According to LDA, CaTiO3 (perovskite, 8 f.u.) with 1 Zn-for-Ti and 2 Ta-for-Ti substitutions (energetically preferred among sampled configurations, mechanically free, P1 structure) (remark: not checked against measurements) has a calculated energy band gap of 1.57 eV.

At the r2SCAN+rVV10 level, vacancy-compensated Mg-doped Hf0.5Zr0.5O2 in the antipolar Pbca structure, 6.25% Mg on cation sites, 3.12% V_O on O sites (epitaxial constraint: polar phase (111), biaxial strain -2%, orientation of lowest energy for this phase, 1 SQS, Hf15Zr15Mg2O62) (remark: not checked against measurements) shows a calculated energy band gap (counting any defect levels) of 4.17 eV.

At the HSE06 on r2SCAN+rVV10 geometries level, indium-doped HfO2 in the polar Pca2_1 phase, In on 6.25% of cation sites with compensating V_O on 1.56% of O sites ((111) film, equibiaxial strain -2%, one SQS realization (Hf30In2O63), lowest unconstrained path found for polarization switching in 32 f.u.) shows a calculated energy band gap (at the transition state) of 5.29 eV.

At the HSE06 on r2SCAN+rVV10 geometries level, the 180° DW on (010) in o-HfO2 (Pca21) (Pbca-like wall (tetragonal mode reversed, polar layers in register), εa = 0%, εb = -3%) (remark: not checked against measurements) shows a calculated energy band gap (of a single domain, on the supercell's k-mesh) of 6.07 eV.